Computed values

| Formula | Case | Functional | Remark | NQCC C_Q for ¹⁷O [MHz] |
|---|---|---|---|---|
| amorphous InGaZnO4 with a low mass density of 4.75 g cm⁻³ | O atom (bonded to 1 Ga and 2 Zn; 2.78 Å from the defect) at an O vacancy (charge 0; the missing O was bonded to 1 In and 3 Zn; nearest metals Zn at 1.6 Å, In at 1.6 Å, Zn at 2.3 Å, Zn at 3.0 Å and Zn at 3.1 Å) | HSE06 on r2SCAN geometries | such values missed their lab check; a learned potential made the glass; includes a lasting rearrangement of the glass | 5.83 |